Calculated properties

formula & space group & theory & net magnetic moment μ [μ_B/atom] \\
\hline
Ta$_{7}$BiP & C2/m & r2SCAN+rVV10 & 0.0 \\
Fe$_{3}$AlO$_{6}$ & R3 & DFT-r2SCAN & 0.5 \\